Simulation summary

compound & space group & system & functional & remark & result \\
\hline
WNi3Ga2 & P4/mmm & - & GGA-PBEsol & without LO-TO splitting & highest-frequency Γ mode without LO–TO splitting 239 cm⁻¹ \\
CsRb₃Se₂ & P4̄m2 & - & LDA & - & hole conductivity effective mass (directional harmonic mean) 2.080 m0 \\
CSi₉ & R3m & - & GGA-PBEsol & - & bulk modulus K 99 GPa \\
AgAuPd₂Sn & P3m1 & on the lattice of Pd2AuInSn & SCAN & - & DOS near EF (about ±0.2 eV) 0.432 states/eV per atom \\
hexagonal perovskite Ba₅O₁₅Ta₄ & - & +1% biaxial strain in the (0001) plane & GGA-PBEsol & - & wavenumber of the lowest-lying optical phonon at the Brillouin zone centre (negative if imaginary) 59.73 cm⁻¹; average high-frequency dielectric constant 4.836; polarization-averaged long-wavelength refractive index 2.199; refractive index difference ne − no -0.124 \\
NbWSSe3 & P3m1 & - & LDA & - & mean atomic volume 19 Å^3/atom \\
Cu6SnWSe4S4 & Imm2 & - & vdW-DF2 & - & formation energy from the elements -0.4 eV atom⁻¹ \\
K4Pt2S2TeSe & Cm & - & r²SCAN & - & mean atomic volume 27 Å^3/atom \\